DFT results

NiAl4Si (P4/mmm, no. 123) (at the lattice parameters of PtAl4Si) was studied in HSE06 hybrid DFT, where its lowest optical phonon at the zone centre (negative if imaginary) equals 141.9 cm⁻¹.
1T-titanium(IV) sulfide ([1-100]–[11-20] shear strain: +1.2%) was studied in r2SCAN+D3(BJ), where its lowest optical phonon at the zone centre (negative if imaginary) equals 137.4 cm⁻¹.
Within DFT (PBEsol), ZnTe (F-43m) (+3% shear strain between [001] and [110]) is found to have a lowest optical phonon at the zone centre (negative if imaginary) of 183.1 cm⁻¹.
Within DFT (PBEsol), Au2AgSn3In2 (C222, no. 21) (at the lattice parameters of Au2Ni3AgIn2) is found to have a lowest optical phonon at the zone centre (negative if imaginary) of 62.76 cm⁻¹.